{"compound": "monoclinic ZrO2", "system": "C_O center, 3-fold Zr-coordinated O site, mean distance 2.09 Å, total magnetic moment 2 μB for q = +2 and 1 μB for q = +1, metastable configuration for q = +1", "method": "HSE06", "remark": "one charge is never the lowest (negative U); the spin is unsure", "mass-weighted structural difference ΔQ = (Σ m_i ΔR_i²)^½ between charge states +2 and +1 [amu^½ Å]": 2.07, "maximum ionic displacement between the +2 and +1 charge states [angstrom]": 0.12}
{"compound": "gallium zinc oxide (amorphous, 1 Ga per 2 Zn)", "system": "Zn atom (bonded to 4 O; 3.43 Å from the defect) at interstitial H (charge +1; as a hydroxyl; nearest metals Zn at 2.2 Å, Ga at 2.5 Å, Zn at 2.5 Å, Zn at 2.9 Å and Ga at 3.0 Å)", "method": "HSE06 on r2SCAN geometries", "remark": "such values missed their lab check; a learned potential made the glass", "⁶⁷Zn quadrupole coupling constant (C_Q) [MHz]": 29.3}
{"compound": "bond-breaking step that turns adsorbed CH3CCHC(CH3)O into adsorbed CH3C(O)CHCCH2 plus hydrogen adatom on Al/Ru-terminated RuAl(110)", "method": "r2SCAN+rVV10//rev-vdW-DF2", "remark": "not checked against measurements; the slab's lower magnetic state isn't used", "energy change of the surface reaction, each species adsorbed on its own [eV]": -0.37}
{"compound": "the reaction Hf(HF)(NH)F* → Hf(NH)F* + HF* on Hf/N-terminated HfN(100)", "method": "rev-vdW-DF2", "remark": "freeing the products takes more than this barrier; a reactant or product has no intact minimum", "Hf-F bond length in the transition state (breaking bond) [angstrom]": 3.45, "abs(ν_imag) at the TS, rigid slab [1/cm]": 46, "net Bader charge on the adsorbate in the activated complex [e]": -0.64, "ZPVE correction to the forward barrier height [eV]": 0.00}